Calculated properties

Co4PtNi2 [R3m], (11-20) facet, 6.4 Å film | DFT-r2SCAN | surface energy 2.16 J/m2
K2AgAuSeS [Cm] | DFT-HSE06 | volume 27.0 Å³/atom
CdSiPAs [Cc], (010) surface, 12.2 Å film | PBEsol+D3 (remark: doubtful: it includes the strain energy of another functional's geometry) | surface energy 0.91 J/m2
Sc4TiSb5, (001) film, about 14 Å thick ({100} on the underlying cubic axes), with La for the outermost Sc | DFT-HSE06 | density of states within about 0.2 eV of the Fermi level 0.338 states/eV per atom
CsLiHgSe2 [I-4m2] | HSE12s | electron effective mass 0.19 m_e
CuAl5 [P-3m1] | DFT (LDA) | density of states within about 0.4 eV of the Fermi level 0.396 states/eV per atom
Hf6NO [R-3], neutral vacant Hf site (VHf), 32-atom cell | r²SCAN+SOC | density of states within about 0.4 eV of the Fermi level 0.571 states/eV per atom
Be4SeO7 [R3] | DFT-HSE06 | density 3.711 g/cm³ | mean distance to the nearest neighbour 1.582 Å | lattice constant a 6.509 Å | lattice constant c 8.306 Å | mean distance from O to its nearest neighbour 1.502 Å | mean distance from Se to its nearest neighbour 1.866 Å
Cu2SiSSe2 [Cmc2_1] | DFT-HSE06 | formation energy -0.46 eV/atom
PuB12 [Fm-3m], (001) surface, 3.7 Å film | DFT-HSE06 | calculated band gap 0.00 eV
La6CO5 [C2/m] | DFT-PBEsol | lowest optical phonon at the zone centre (negative if imaginary) 101.3 cm⁻¹
GeSi5C5Sn [Pm], P substituting for Sn, 1 in 4 | DFT-HSE06 (remark: doubtful: it includes the strain energy of another functional's geometry) | substitution energy -0.79 eV